We ran r2SCAN meta-GGA on a carbon atom occupying an oxygen lattice site (C_O) in monoclinic HfO2 (3-fold Hf-coordinated O site, mean distance 2.08 Å, total magnetic moment 0 μB for q = +4 and 1 μB for q = +3, metastable configuration for q = +3) (remark: it has rearranged away from the named sites; this method missed its lab check) and found that its transition level (4+/3+) above Ev is 2.08 eV and its transition level (4+/3+) below Ec is 2.50 eV.